Calculated properties

Crystal & Space group & System & Method & Remark & Result & expt. \\
\hline
Nb₃MoAs₆ & Cm, #8 & - & PBEsol & - & density of states within about 0.2 eV of the Fermi level 0.353 states/eV per atom & - \\
ScAl₃P₄S₁₂Se₄ & P1, #1 & - & M11-L & - & electron effective mass 1.03 electron masses & - \\
In₃PBi₂ & P4/mmm, #123 & - & MACE-MPA-0 (machine-learned potential) & doubtful: it relaxed to a cell whose proportions differ from the given one's by over 8% & volume 27.0 Å³ per atom & - \\
Sc4FeAl3 & P4/mmm & +2.4% biaxial strain in the (001) plane, other dimensions held & PBEsol & doubtful & energy relative to the unstrained cell 12.74 meV/atom & - \\
La₄PtCu₂Pd & Pmm2, #25 & - & r²SCAN & - & density 8.041 g/cm³; mean distance to the nearest neighbour 2.958 Å; lattice constant a 4.000 Å; lattice constant b 4.615 Å; lattice constant c 11.01 Å; mean distance from the Cu site to its 9 nearest neighbours 3.056 Å & - \\
Ga₄N₂PSb & Cm, #8 & - & r2SCAN+rVV10 & - & volume 17.3 Å³ per atom & - \\
MgPt₅Sn & P4/mmm, #123 & - & rVV10 & - & lowest optical phonon at the zone centre (negative if imaginary) 59.46 cm⁻¹ & - \\
Mg₂HfIn & P4/mmm, #123 & - & PBEsol & - & formation energy -0.11 eV per atom & - \\
MgNi2O4 & Cmcm & on the lattice of MgTi2O4 & PBEsol & - & magnetic moment 0.28 μB per atom & - \\
Cu₂NiSnO₄ & P2/m, #10 & parallel spins & PBEsol & - & lattice constant a 5.309 Å; lattice constant b 3.156 Å; lattice constant c 6.014 Å; density 6.372 g/cm³; mean distance to the nearest neighbour 1.881 Å & - \\
LaYO3 & Imma & - & r²SCAN & - & calculated band gap 4.34 eV & - \\
NbMoN₂ & Pmma, #51 & - & MACE-MPA-0 (machine-learned potential) & - & volume 10.5 Å³ per atom & - \\
K₃TaSeTe₃ & Cm, #8 & ordered, space group Cm, 50% unlike pairs & HSE06 & - & energy relative to the R3m order -0.232 meV/atom & - \\
CO₂ & P4₂/mnm, #136 & external pressure of 6 GPa & HSE06 & - & calculated band gap 8.47 eV & - \\
Li₃BiO₄ & I4̄3m, #217 & using the Li₃NbO₄ cell parameters & PBEsol & - & median energy of the optical transitions 6.872 eV & - \\
CrCu5 & Cmmm & - & r²SCAN & doubtful: it includes the strain energy of another functional's geometry & formation energy 0.11 eV per atom & - \\
LiYTi₂O₆ & R3, #146 & +1% strain applied along the [112̄0] axis & HSE06 & - & calculated band gap 4.77 eV & - \\
Ti₂Au₃ & Cmcm, #63 & using the Ti₂Pd₃ cell parameters & r²SCAN & - & density of states within about 0.2 eV of the Fermi level 0.483 states/eV per atom; spin polarisation near the Fermi level 36.04 %; largest spin moment on one atom 0.711 μB & - \\
MgMoF₆ & P3̄1c, #163 & - & r²SCAN & - & largest spin moment on one atom 1.289 μB & - \\
CdBH₅ & C2/c, #15 & using the ZnBH₅ cell parameters & HSE06 & - & calculated band gap 3.67 eV & - \\
ZrTa₃CrN₅ & R3m, #160 & - & r²SCAN & doubtful: two programs disagree under PBEsol & density of states within about 0.2 eV of the Fermi level 0.394 states/eV per atom; largest spin moment on one atom 2.759 μB & - \\
NiSi & C2 & - & LAK & doubtful: it includes the strain energy of another functional's geometry & formation energy -0.11 eV per atom & NiSi (Pnma): formation enthalpy -89.9 kJ/mol (298 K) \\
ordered CdSe₀.₁₂₅Te₀.₈₇₅ & R3m, #160 & - & r²SCAN & - & volume 34.4 Å³ per atom & - \\
Ir₆LiAl₅ & Cmmm, #65 & - & PET-MAD-S 1.6 (machine-learned potential) & - & lowest optical phonon at the zone centre (negative if imaginary) 103.4 cm⁻¹ & - \\